compound & symmetry & system & method & remark & result \\
\hline
pseudomorphic Zn on Mo(100) & - & 3 monolayers & r2SCAN+rVV10 & the slab's magnetism may be an artefact & work function 3.85 eV; shortest distance from the first layer to substrate Mo 2.69 Å; Bader charge per atom of the first layer -0.10 e; magnitude of the top layer's Hirshfeld spin moment per atom 0.00 μB \\
H interstitial near the amorphous Al$_{2}$O$_{3}$/amorphous In$_{3}$GaZn$_{2}$O$_{8}$ interface & - & 3.6 Å into the amorphous In3GaZn2O8 from interface 2, bonded to 1 O at charge +1, bonded to 1 In + 1 Zn at charge -1 & HSE06 hybrid DFT & one site in one model; one charge is only metastable; the glass itself may hold the carrier; this method missed its lab check & transition level above valence band of amorphous In3GaZn2O8 (+1/-1) 2.95 eV; transition level below conduction band of amorphous In3GaZn2O8 (+1/-1) -0.69 eV; transition level above valence band of amorphous Al2O3 (+1/-1) 3.44 eV; transition level below conduction band of amorphous Al2O3 (+1/-1) 2.00 eV \\
cubic Cu & Fm$\bar{3}$m, #225 & Cu-site Os at the (111) ISF & r2SCAN meta-GGA & this method missed its lab check & change in the fault energy per 1% of sites (estimated for a dilute random solution) 1.8 mJ/m² \\
gas-phase dissociative ionization e⁻ + SiMe2(OSiH3) → SiMe(OSiH3) + CH3⁺ + 2 e⁻ & - & - & B2GP-PLYP-D3(BJ)//ωB97X-D3(BJ) & not checked against measurements & thermochemical threshold energy at 0 K 12.08 eV \\
free-standing HfO$_{2}$ slab (parent phase: tetragonal P42/nmc, orientation: (112), cation layers: 8) & - & indexed on a 3.6 × 3.6 × 5.2 Å cell, with 3 × (O replaced by 2 F) on each face per 36 Å² cell & LDA on r2SCAN+rVV10 geometries & not checked against measurements; the film left that phase as it relaxed, and what it became depends on the search & excess energy per surface area (mean of both faces, relative to the crystal and free HF and H2O at 0 K) -1.169 J/m²; energy relative to the bulk monoclinic (P21/c) phase and free HF and H2O at 0 K -217.0 meV per cation; energy change from the bare film (per O replaced by 2 F, taking up HF and giving off H2O, negative if favorable) -2.331 eV; magnitude of the difference between its faces' vacuum levels 0.01 eV \\
amorphous SiO$_{2}$ with 4.1 Si-CH$_{3}$ groups/nm² & - & surface Si atom (bonded to 4 O; 2.2 Å below the adsorbate-free surface's top heavy atom) beside reacted hexafluorobutadiene (split into C5H3F5 (with CH3 from the slab, with no bond to the surface) and F (on Si)), coverage 0.69 per nm² & r2SCAN+rVV10 & one small patch, and a learned potential made the glass; other products may be lower & shortest bond length Si-O 1.60 Å; longest bond length Si-O 1.64 Å \\
otherwise H-covered 4H-SiC(000-1) with bilayer steps & - & reaction SiH4(g) → SiH3* + H* (dissociative adsorption) at two neighbouring atoms of a step's edge (bare Si and bare Si), 2.62 nm² cell & HSE06-D3(BJ)//r2SCAN+rVV10 & r2SCAN+rVV10 missed its lab check on barriers; a barrierless path may exist; a spin crossing wasn't calculated; a structure isn't fully relaxed; its electronic state is in doubt & activation barrier (from the adsorbed state) 0.00 eV; transition-state energy (relative to the separated reactants) -0.37 eV; overall barrier (largest rise from any state to a later one) 0.00 eV \\
amorphous In-Ga-Zn oxide (In:Ga:Zn = 1:3:2) & - & Zn atom (neighbours O at 1.97, 2.04, 2.08 and 2.16 Å; nearest metal Ga at 3.15 Å; 3.43 Å from the defect) at interstitial H (charge +1; as a hydroxyl; nearest metals Ga at 2.4 Å, In at 2.7 Å, In at 2.7 Å, Ga at 3.0 Å and Zn at 3.3 Å) & HSE06 ΔSCF on r2SCAN geometries & not checked against measurements; a learned potential made the glass; without the cell's charged background, about 0.2 eV higher per unit of positive charge & core-level Zn 2p binding-energy shift (relative to its element's mean in the defect-free film) 0.53 eV \\
pre-reaction complex of the gas-phase ligand exchange WCl$_{5}$ + Zn(C$_{2}$H$_{5}$)$_{2}$ → W(C$_{2}$H$_{5}$)Cl$_{4}$ + Zn(C$_{2}$H$_{5}$)Cl & - & doublet & ωB97X-D3(BJ) & - & Zn-Cl distance (bond that the reaction forms) 2.94 Å; Zn-Cl Mayer bond order (bond that the reaction forms) 0.08 \\
P42/nmc tetragonal Hf$_{0.5}$Zr$_{0.5}$O$_{2}$, Sc on 6.25% of cation sites, compensating O vacancies on 1.56% of O sites & - & stress-free, one quasi-random Hf15Zr15Sc2O63 cell & DFT (PBEsol) & the same calculation in r2SCAN+rVV10 missed its lab check & energy relative to the polar Pca21 phase 32.1 meV per formula unit \\
InGaZnO4 & P2/m & Mg on Zn's site next to a vacancy of O, with its cations ordered, on the O site with 3 In + 1 Zn neighbours at a mean 2.12 Å, net spin 1 μB at charge +1 and 0 μB at charge 0, in a metastable form at charge 0 & DD-r2SCAN + one-dimensional multiphonon theory with HSE06 coupling & one charge is never the lowest (negative U); the pair isn't bound at some charges; near or past the s-wave limit, so it only shows fast capture; such values missed their lab check badly, and real capture can be far faster & direct multiphonon capture cross-section at 300 K (electron capture at charge +1) 3.8e-12 cm² \\
bare (100) face of W & - & one impact of a neutral 8 eV He atom, incident along the normal, on a line that passes 1.16 Å from W at the top and 1.63 Å from W at the top, slab at 0 K & r2SCAN molecular dynamics & not checked against measurements; one trajectory, not a mean & kinetic energy of the reflected He 7.10 eV; share of its energy that the reflected He keeps 88.8 %; exit angle of the reflected He (from the normal) 34 degrees; scattering angle of the reflected He (from its incident direction) 146 degrees \\
C_Ni defect 4.3 Å beneath the Al-terminated (100) surface of NiAl & - & C relaxes off the site & r2SCAN+rVV10 on rescaled rev-vdW-DF2 geometries & the same calculation in rev-vdW-DF2 missed its lab check on pure metals; the clean slab may be magnetic; run without spin, though it may be magnetic & substitution energy (C taken from gaseous CH4 minus 2 H2, Ni returned to ferromagnetic solid Ni) 4.99 eV \\
bare TiN(100) & - & reaction MoO2Cl2 → MoO2Cl* + Cl* at a full inhibitor layer of bis(dimethylamino)dimethylsilane (bound by SiMe2(NMe2)2 → SiC4H12N* + C2H6N*; 1.1 per nm²), 1.78 nm² cell, gas at 10 Pa & transition-state theory on r2SCAN+rVV10 & not checked against measurements; from a constrained structure, not a true saddle; with estimated vibrations & Arrhenius activation energy of the reaction from the adsorbed state (400 °C) 0.43 eV; log10 of the prefactor of the reaction from the adsorbed state in s⁻¹ (400 °C) 13.2; log10 of the rate constant of the reaction from the adsorbed state in s⁻¹ (400 °C) 10.0; log10 of the reverse rate constant in s⁻¹ (400 °C) 9.0; log10 of the forward rate per site in s⁻¹, ignoring the reverse reaction (400 °C) 4.2 \\
zinc-blende SiGe & F-43m & vacancy of Ge next to interstitial F, an ordered alloy, charge -1, spin 1, about Cs symmetry, nucleus: Ge with 3 Si at 2.39 to 2.42 Å, with the most spin, mean of 3 alike & HSE06 hybrid DFT & the isotropic part lacks core polarization & principal ⁷³Ge hyperfine value (smallest in size) -110 MHz; principal ⁷³Ge hyperfine value (middle in size) -110 MHz; principal ⁷³Ge hyperfine value (largest in size) -132 MHz \\
reaction H2* + O* → OH* + H* on Si-terminated hexagonal MoSi2(10-11) & - & - & harmonic transition-state theory on rev-vdW-DF2 & this method missed its lab check on barriers & log10 of the forward rate constant in s⁻¹ (200 °C, per site at unit coverages) 1.8; log10 of the forward rate constant in s⁻¹ (300 °C, per site at unit coverages) 3.1; log10 of the forward rate constant in s⁻¹ (400 °C, per site at unit coverages) 4.0; log10 of the backward rate constant in s⁻¹ (300 °C, per site at unit coverages) 2.8 \\